DFT results

4H-SiC (space group No. 186), substitutional P on the Si site neighboring substitutional Be on the Si site, 4H polytype, charge 0, spin 1/2, on the hexagonal site of Si and the quasi-cubic site of Si, about C1 symmetry, nucleus: Si with 4 C at 1.86 to 1.90 Å, 1.86 Å from the atom with the most spin, the highest in isotropic coupling's size of 3 such
functional: HSE06 hybrid DFT
∫(ρ↑ − ρ↓) dV over the atom's Voronoi cell: 0.006 electrons
l = 0 projected spin population in the atom's PAW sphere: -0.003 electrons
integrated p spin density inside the atomic PAW sphere: -0.005 electrons
d-projected spin magnetization within the atom's PAW sphere: 0.010 electrons

ferroelectric orthorhombic HfO$_{2}$, substitutional Ta on the Hf site neighboring substitutional Si on the Hf site, charge -2, spin 1/2, about C1 symmetry, nucleus: Hf with 7 O at 2.01 to 2.38 Å, 3.36 Å from the atom with the most spin
functional: HSE06 hybrid DFT
remark: the electron may be partly the host's own
∫(ρ↑ − ρ↓) dV over the atom's Voronoi cell: 0.004 electrons
d-projected spin magnetization within the atom's PAW sphere: 0.004 electrons

ordered Hf$_{0.5}$Zr$_{0.5}$O$_{2}$ (space group No. 7), substitutional Si on the Hf site neighboring substitutional C on the O site, polar orthorhombic phase, Hf and Zr in alternate (001) planes, charge +1, spin 1/2, on the O site with 2 Hf and 1 Zr at a mean 2.11 Å, about C1 symmetry, nucleus: Zr with 7 O at 2.02 to 2.87 Å and 1 C at 2.45 Å, 2.45 Å from the atom with the most spin
functional: DD-PBE0 on HSE06 geometries
∫(ρ↑ − ρ↓) dV over the atom's Voronoi cell: -0.009 electrons

diamond cubic Si (space group Fd-3m), Au on Si's site next to interstitial Cr, charge +1, spin 1, about C3v symmetry, nucleus: Si with 4 Si at 2.34 to 2.35 Å, 4.82 Å from the atom with the most spin, mean of 3 alike
functional: PBEsol on HSE06 geometries
remark: may be spin-contaminated
∫(ρ↑ − ρ↓) dV over the atom's Voronoi cell: 0.010 electrons

beta-Si$_{3}$N$_{4}$, Si-on-N antisite neighboring substitutional Hf on the Si site, charge -2, spin 1/2, on the N site with 3 Si at a mean 1.74 Å, about C1 symmetry, nucleus: Si with 1 N at 2.21 Å and 2 Si at 2.39 to 2.46 Å, part of the defect and with the most spin
functional: DD-PBE0 on HSE06 geometries
∫(ρ↑ − ρ↓) dV over the atom's Voronoi cell: 0.313 electrons

cassiterite (SnO$_{2}$), substitutional Cu on the Sn site, charge 0, spin 3/2, about C2v symmetry, nucleus: Sn with 6 O at 2.05 to 2.08 Å, 3.58 Å from the atom with the most spin, mean of 2 alike
functional: HSE06 hybrid DFT
remark: the ground state is unsure
∫(ρ↑ − ρ↓) dV over the atom's Voronoi cell: 0.001 electrons
l = 0 projected spin population in the atom's PAW sphere: -0.001 electrons
integrated p spin density inside the atomic PAW sphere: 0.001 electrons
d-projected spin magnetization within the atom's PAW sphere: 0.003 electrons
f-orbital spin population in the atom's PAW sphere: 0.001 electrons